Calculated properties

GaBaSi5O2N7 (space group No. 1) by r2SCAN → formation energy -1.63 eV/atom
HgCd4S5 (space group R3m) by HSE06+D3 → formation energy -0.64 eV/atom
Ra3Si4P6 (space group No. 11) by r2SCAN → formation energy -0.75 eV/atom
Sn3BaS4 (space group No. 6) by r2SCAN+rVV10 → formation energy -1.00 eV/atom
Al5La (space group No. 191) by r2SCAN → formation energy -0.29 eV/atom
La4N2Cl (space group No. 164), treated as non-magnetic by r2SCAN+rVV10 → formation energy -1.54 eV/atom
B3 CaS by HSE06 → formation energy -2.04 eV/atom; vs observed: CaS (cubic, Fm-3m): formation enthalpy -482 kJ/mol
Fe3Nb2Si (space group No. 194) by r2SCAN → formation energy -0.35 eV/atom
SeO2 (space group P42/mbc) by r2SCAN+rVV10 → formation energy -0.75 eV/atom; vs observed: formation enthalpy -225.4 kJ/mol (tetragonal, 298.15 K)
ScSe5 (space group No. 2) by r2SCAN → formation energy -0.70 eV/atom
LaFe9Si4 (space group I4/mcm) by r2SCAN → formation energy -0.29 eV/atom
Cs2AsTe3 (space group No. 14) by HSE06 → formation energy -0.71 eV/atom
C2Cl4F2 (space group No. 14) by rev-vdW-DF2 → formation energy -0.73 eV/atom
Ca3In2As4 (space group Pnnm) by r2SCAN+rVV10 → formation energy -1.04 eV/atom
BeZnTe2 (space group No. 122) by r2SCAN+rVV10 → formation energy -0.49 eV/atom
Al2SiO5 (space group No. 58) by HSE06 → formation energy -3.07 eV/atom; vs observed: formation enthalpy -2592 kJ/mol (andalusite, 298.15 K)